First-principles data

- tetragonal (P42/nmc) ZrO2:La,F with La at a cation-site fraction of 6.25% and F at an anion-site fraction of 3.12%, stress-free, one quasi-random Zr30La2O62F2 cell: r2SCAN+rVV10 effective coordination number of La 7.8, average bond length of La 2.415 Å, effective coordination number of Zr 6.6, average bond length of Zr 2.153 Å, effective coordination number of O 3.3, average bond length of O 2.161 Å
- antipolar orthorhombic (Pbca) Hf0.5Zr0.5O2 with La on 6.25% of the cation sites and compensating vacancies on 1.56% of the O sites, clamped to the polar phase's (111) plane at -2% biaxial strain, in its own lowest orientation, one quasi-random Hf15Zr15La2O63 cell: r2SCAN+rVV10 effective coordination number of La 6.4, average bond length of La 2.367 Å, effective coordination number of Hf 6.8, average bond length of Hf 2.120 Å, effective coordination number of Zr 6.6, average bond length of Zr 2.132 Å
- La-substituted m-phase Hf0.5Zr0.5O2 (P21/c) with a La cation fraction of 12.5% and a compensating O-vacancy fraction of 3.12%, stress-free, one quasi-random Hf14Zr14La4O62 cell: r2SCAN+rVV10 effective coordination number of La 6.6, average bond length of La 2.396 Å, effective coordination number of Hf 6.4, average bond length of Hf 2.123 Å, effective coordination number of Zr 6.5, average bond length of Zr 2.140 Å
- t-HfO2 (space group P42/nmc) co-doped with 3.12% La and 3.12% Sc on cation sites plus 1.56% compensating V_O per O site, stress-free, one quasi-random Hf30LaScO63 cell: r2SCAN+rVV10 (remark: the tetragonal cell is distorted, and is tetragonal only on average) effective coordination number of La 7.9, average bond length of La 2.478 Å, effective coordination number of Hf 6.6, average bond length of Hf 2.131 Å, effective coordination number of Sc 7.6, average bond length of Sc 2.227 Å
- tetragonal (P42/nmc) ZrO2 with La on 12.5% of the cation sites and compensating vacancies on 3.12% of the O sites, clamped to the polar phase's (111) plane at +2% biaxial strain, in its own lowest orientation, one quasi-random Zr28La4O62 cell: r2SCAN+rVV10 (remark: the tetragonal cell is distorted, and is tetragonal only on average) effective coordination number of La 7.6, average bond length of La 2.454 Å, effective coordination number of Zr 6.5, average bond length of Zr 2.154 Å, effective coordination number of O 3.3, average bond length of O 2.172 Å
- Ruddlesden-Popper Sr3Ti2O7 with 1 La for Sr and 1 Sc for Ti in 2 formula units, lowest arrangement found, stress-free, space group P1: r2SCAN+rVV10 (remark: not checked against measurements) effective coordination number of La 7.2, largest deviation of La from its ideal lattice site 0.13 Å, average Ti bond length 1.944 Å, length of the shortest bond to any titanium atom 1.845 Å, effective coordination number of Ti 5.7, largest deviation of Ti from its ideal lattice site 0.16 Å
- rutile TiO2 with 2 Ti replaced by La and 1 oxygen vacancy in a supercell of 8 formula units, lowest arrangement found, (101) film clamped to the lattice of MoO2, space group P1: r2SCAN+rVV10 (remark: not checked against measurements; the rutile cell is probably only metastable; the rutile cell is partly reconstructed; for one orientation of the dopants) effective coordination number of La 6.4, largest deviation of La from its ideal lattice site 0.67 Å, largest deviation of O from its ideal lattice site 0.94 Å
- tetragonal (P42/nmc) HfO2 with La on 3.12% of the cation sites and Ta on 3.12% of the cation sites, stress-free, one quasi-random Hf30LaTaO64 cell: r2SCAN+rVV10 (remark: the tetragonal cell is distorted, and is tetragonal only on average) effective coordination number of La 7.8, average bond length of La 2.403 Å, effective coordination number of Hf 6.5, average bond length of Hf 2.132 Å, effective coordination number of Ta 5.7, average bond length of Ta 1.996 Å